Computed values

[r²SCAN] perovskite-type Rh3TbB: local magnetic moment on Rh excluding 4f moments = 0.19 Bohr magnetons